Calculated properties

Calculations on cubic GaP with MACE-MPA-0 (machine-learned potential) yield an energy of formation of -0.4 eV/atom. In experiments on it, the formation enthalpy is -24.9 kcal/mol (sphalerite, 298 K, from cell with black phosphorus, emf).

With DFT (LDA), we obtain for SnPb₃ [P-4m2, tetragonal] (remark: doubtful: it includes the strain energy of another functional's geometry) an energy of formation of 0.3 eV/atom.

Calculations on ScGa2BN4 [Pm] with PET-OMAD-S (machine-learned potential) yield an energy of formation of -0.8 eV/atom.

With DFT-PBE, we obtain for ZrTa₂RuCo [P4/mmm, tetragonal] an energy of formation of -0.2 eV/atom.